Simulation summary

| Compound | Symmetry | experimental value | Functional | Result |
|---|---|---|---|---|
| CuGe₂P₃ | Imm2 | CuGe2P3 (phase not stated): Debye temperature = 429 K (from elastic constants) | DFT-r2SCAN | average phonon frequency 246 1/cm; Debye temperature from the first moment of the phonon density of states 472 K; widest gap in the phonon density of states 92 1/cm; ZPVE 45.8 meV atom⁻¹; heat capacity per unit mass at constant volume and 298 K 0.433 J/g·K |
| β-PdCu | - | - | DFT-r2SCAN | centroid of the Pd-projected phonon DOS 137 1/cm; centroid of the Cu-projected phonon DOS 170 1/cm |
| Ruddlesden-Popper Sr₃Fe₂O₇ | - | - | r²SCAN+U | centroid of the Sr-projected phonon DOS 142 1/cm; centroid of the Fe-projected phonon DOS 290 1/cm; centroid of the O-projected phonon DOS 343 1/cm |
| LiMn(CO3)2 | P-1 | - | r²SCAN+U | centroid of the Li-projected phonon DOS 283 1/cm; centroid of the Mn-projected phonon DOS 268 1/cm; centroid of the C-projected phonon DOS 1004 1/cm; centroid of the O-projected phonon DOS 535 1/cm |
| Mn₂CoSb | Imm2 | - | DFT-r2SCAN | centroid of the Mn-projected phonon DOS 170 1/cm; centroid of the Co-projected phonon DOS 119 1/cm; centroid of the Sb-projected phonon DOS 131 1/cm |
| pyrochlore Y₂Pt₂O₇ | - | - | DFT-r2SCAN | centroid of the Y-projected phonon DOS 183 1/cm; centroid of the Pt-projected phonon DOS 203 1/cm; centroid of the O-projected phonon DOS 484 1/cm |
| WO₂ | Fm3̄m | - | r²SCAN+U | centroid of the W-projected phonon DOS 187 1/cm; centroid of the O-projected phonon DOS 530 1/cm |
| SrBi2SnS6 | R3 | - | r²SCAN+rVV10 | centroid of the Sr-projected phonon DOS 115 1/cm; centroid of the Bi-projected phonon DOS 73 1/cm; centroid of the Sn-projected phonon DOS 129 1/cm; centroid of the S-projected phonon DOS 206 1/cm |
| SrF₂ | P6̄2m | - | DFT-r2SCAN | centroid of the Sr-projected phonon DOS 146 1/cm; centroid of the F-projected phonon DOS 246 1/cm |
| Ca3Cr2Ti3O12 | Ia-3d | - | r²SCAN+U | centroid of the Ca-projected phonon DOS 212 1/cm; centroid of the Cr-projected phonon DOS 306 1/cm; centroid of the Ti-projected phonon DOS 380 1/cm; centroid of the O-projected phonon DOS 435 1/cm |
| HoTl | Pm3̄m | - | DFT-r2SCAN | centroid of the Ho-projected phonon DOS 80 1/cm; centroid of the Tl-projected phonon DOS 64 1/cm |
| BaGd2PtO5 | P4/mbm | - | DFT-r2SCAN | centroid of the Ba-projected phonon DOS 96 1/cm; centroid of the Gd-projected phonon DOS 136 1/cm; centroid of the Pt-projected phonon DOS 158 1/cm; centroid of the O-projected phonon DOS 380 1/cm |
| Na₂TeO₃ | P2₁/c | - | DFT-r2SCAN | centroid of the Na-projected phonon DOS 184 1/cm; centroid of the Te-projected phonon DOS 181 1/cm; centroid of the O-projected phonon DOS 385 1/cm |
| O3-type NaVS₂ | - | - | DFT-r2SCAN | centroid of the Na-projected phonon DOS 170 1/cm; centroid of the V-projected phonon DOS 186 1/cm; centroid of the S-projected phonon DOS 238 1/cm |
| SrMoSiO₅ | C2/c | - | r²SCAN+U | centroid of the Sr-projected phonon DOS 135 1/cm; centroid of the Mo-projected phonon DOS 249 1/cm; centroid of the Si-projected phonon DOS 574 1/cm; centroid of the O-projected phonon DOS 461 1/cm |
| ZnMn₄O₈ | R3̄m | - | r²SCAN+U | centroid of the Zn-projected phonon DOS 158 1/cm; centroid of the Mn-projected phonon DOS 294 1/cm; centroid of the O-projected phonon DOS 458 1/cm |
| SrBOF₃ | P2₁/c | - | DFT-r2SCAN | centroid of the Sr-projected phonon DOS 125 1/cm; centroid of the B-projected phonon DOS 888 1/cm; centroid of the O-projected phonon DOS 605 1/cm; centroid of the F-projected phonon DOS 319 1/cm |
| Sm2US5 | Pnma | - | DFT-r2SCAN | centroid of the Sm-projected phonon DOS 102 1/cm; centroid of the U-projected phonon DOS 99 1/cm; centroid of the S-projected phonon DOS 229 1/cm |
| half-Heusler LuNiSb | F4̄3m | - | DFT-r2SCAN | centroid of the Lu-projected phonon DOS 115 1/cm; centroid of the Ni-projected phonon DOS 174 1/cm; centroid of the Sb-projected phonon DOS 143 1/cm |
| Na₅InS₄ | P2₁/m | - | DFT-r2SCAN | centroid of the Na-projected phonon DOS 157 1/cm; centroid of the In-projected phonon DOS 128 1/cm; centroid of the S-projected phonon DOS 202 1/cm |
| Ba2Ag2NpS5 | C2/m | - | r²SCAN+rVV10 | centroid of the Ag-projected phonon DOS 84 1/cm; centroid of the Ba-projected phonon DOS 88 1/cm; centroid of the Np-projected phonon DOS 99 1/cm; centroid of the S-projected phonon DOS 220 1/cm |
| ZnMnSn₂O₆ | R3 | - | r²SCAN+U | centroid of the Zn-projected phonon DOS 158 1/cm; centroid of the Mn-projected phonon DOS 191 1/cm; centroid of the Sn-projected phonon DOS 210 1/cm; centroid of the O-projected phonon DOS 440 1/cm |
| Ba2Zn2As3 | C2/m | - | r²SCAN+rVV10 | centroid of the Ba-projected phonon DOS 91 1/cm; centroid of the Zn-projected phonon DOS 125 1/cm; centroid of the As-projected phonon DOS 143 1/cm |
| KEr(SO₄)₂ | P2₁/c | - | DFT-r2SCAN | centroid of the K-projected phonon DOS 115 1/cm; centroid of the Er-projected phonon DOS 130 1/cm; centroid of the S-projected phonon DOS 699 1/cm; centroid of the O-projected phonon DOS 515 1/cm |